Computed values

- substitutional La at the Hf site in an amorphous HfO₂ stack between TiN(001) electrodes, in amorphous HfO₂, 8.5 Å from the outermost electrode layer at interface 2, site with 6 O nearest neighbours, areal density 8.6×10¹³ cm⁻²: r2SCAN (remark: one site in one model; not checked against measurements) formation energy at the electrode's Fermi level (against double hcp La and hcp Hf) -0.67 eV
- O_N in an amorphous-ZrO₂ stack between TiN(001) electrodes carrying 5.2×10¹⁴ additional O per cm², in the interfacial atomic layer of the electrode at interface 1, 5 Ti nearest neighbours, areal density 8.6×10¹³ cm⁻²: PBEsol (remark: one site in one model; not checked against measurements) formation energy at the electrode's Fermi level (against O2 molecules and N2 molecules) -2.54 eV